Computed values

Q: What does r2SCAN meta-GGA give for SrLa2S2F4 (I4/mmm, No. 139)?
A: The mean phonon frequency (Sr) is 152 cm-1, the mean phonon frequency (La) is 122 cm-1, the mean phonon frequency (S) is 225 cm-1 and the mean phonon frequency (F) is 246 cm-1.

Task: estimate the r2SCAN meta-GGA result for Cd3BeO4 (Pmn2_1, No. 31).
Answer: elastic constant (C44) 29.9 GPa, elastic constant (C55) 32.5 GPa and elastic constant (C66) 23.3 GPa

Task: estimate the r2SCAN meta-GGA result for BeSnN2 (Pna2_1, No. 33).
Answer: volume 10.9 Å³/atom

Task: estimate the r2SCAN meta-GGA result for Ag3GeSe2S2 (C2, No. 5) (at 300 kelvin).
Answer: frequency below which heat is carried (50%) 21 cm-1 and frequency below which heat is carried (90%) 58 cm-1

Q: What does r2SCAN meta-GGA give for Mg2InTaN4 (I-42m)?
A: The largest longitudinal e is 0.43 C/m², the largest longitudinal d is 2.4 pC/N, the largest shear d is 4.8 pC/N, the size of hydrostatic d is 0.0 pC/N, the largest longitudinal g is 27.2 mV m/N and the largest thickness coupling k2 is 0.8 %.

Q: What does HSE06 + spin-orbit coupling give for holes in TiSnO4 (Cmmm)?
A: The Seebeck coefficient at 600 K (doping 1e+18 per cm³) is 650 μV/K, the Seebeck coefficient at 600 K (doping 1e+19 per cm³) is 452 μV/K, the Seebeck coefficient at 600 K (doping 1e+20 per cm³) is 259 μV/K and the Seebeck coefficient at 600 K (doping 1e+21 per cm³) is 101 μV/K.

Task: estimate the r2SCAN meta-GGA result for Sc2MgRh4Ga (P4/mmm, No. 123).
Answer: resistivity at 300 K (a) 7.8 μΩ cm and resistivity at 300 K (c) 7.8 μΩ cm

Task: estimate the r2SCAN meta-GGA result for RbVO2(SO4) (P2_12_12_1, No. 19) (remark: signs depend on the cell's orientation).
Answer: Pockels coefficient (r63) -0.52 pm/V, Pockels coefficient (r41) -0.47 pm/V and Pockels coefficient (r52) -0.13 pm/V